Computed values

When PtCoSi in #216 is calculated with PET-OMat-S (machine-learned potential), the G_VRH is 64.82 GPa, the Young's modulus (Voigt–Reuss–Hill average) is 174.9 GPa, the second-order elastic constant C11 is 274.3 GPa, the second-order elastic constant C12 is 185.9 GPa, the second-order elastic constant C13 is 119.1 GPa and the second-order elastic constant C33 is 342.1 GPa.